DFT results

- amorphous SiCN:H with a hydrogen content of 39 at.% (simulation cell Si₃₆N₂₂C₂₈H₅₄), one He atom, closest guest–host pair He···H at 2.09 Å, in one cell's bottleneck centred 1.96 Å from the nearest atom of the glass without the guest: rev-vdW-DF2 on r2SCAN+rVV10 geometries (remark: not checked against measurements; the glass is a bond-switching model) barrier to permeation (highest point of the easiest path through the glass, relative to the free gas) 0.11 eV, barrier to diffusion (highest point of the easiest path through the glass, relative to the lowest site) 0.15 eV